First-principles data

crystal  space group  system  theory  remark  result
GaZnCuIr  I-4m2  -  r2SCAN meta-GGA  -  D(E) averaged from about 0.2 eV below to about 0.2 eV above EF 0.291 states/eV per atom; mean carrier speed at the Fermi energy 7.684 10⁵ m/s
Ga5Ge(100)  Cmmm  11.7 Å film  DFT (PBEsol)  doubtful  D(E) averaged from about 0.2 eV below to about 0.2 eV above EF 0.424 states/eV per atom
Ni2Pt2W(001)  C2/m  8.6 Å film  BEEF-vdW  -  D(E) averaged from about 0.2 eV below to about 0.2 eV above EF 1.144 states/eV per atom
AlCr2C  R-3m  -  HSE12s  -  D(E) averaged from about 0.2 eV below to about 0.2 eV above EF 0.254 states/eV per atom; spin polarization near the Fermi level -11.56 %; maximum local spin moment 2.625 μB
Pt4AgCu5  -  (101) film, about 8 Å thick ({501} on the underlying tetragonal axes), with Co for the outermost Cu  DFT (PBEsol)  -  D(E) averaged from about 0.2 eV below to about 0.2 eV above EF 0.897 states/eV per atom; spin polarization near the Fermi level -14.78 %; maximum local spin moment 1.970 μB
CsC8(10-10)  P6/mmm  8.6 Å film  DFT (PBEsol)  -  D(E) averaged from about 0.2 eV below to about 0.2 eV above EF 0.599 states/eV per atom
Sc2MgGe2(100)  P4/mbm  13.9 Å film  r2SCAN meta-GGA  -  D(E) averaged from about 0.2 eV below to about 0.2 eV above EF 0.349 states/eV per atom
Mo5W4Ta  P4/mmm  -  SG4  doubtful  D(E) averaged from about 0.2 eV below to about 0.2 eV above EF 0.561 states/eV per atom
Fe2Ru2V3(0001)  R-3m  11.8 Å film  DFT (PBEsol)  doubtful  D(E) averaged from about 0.2 eV below to about 0.2 eV above EF 1.063 states/eV per atom; spin polarization near the Fermi level -18.17 %; maximum local spin moment 1.954 μB
SnCuCa(10-10)  P-62m  12.7 Å film  vdW-DF3-opt2  -  D(E) averaged from about 0.2 eV below to about 0.2 eV above EF 0.549 states/eV per atom
ZnAu8Hf2(001)  Immm  12.7 Å film  N12  -  D(E) averaged from about 0.2 eV below to about 0.2 eV above EF 0.430 states/eV per atom
BiSnTi4N2  P-6m2  -  v2-sregTM  -  D(E) averaged from about 0.2 eV below to about 0.2 eV above EF 0.611 states/eV per atom